Calculated properties

Calculations on KAlTe2 (I4/mcm) with r²SCAN+rVV10 yield a bulk modulus B0 of 24 GPa.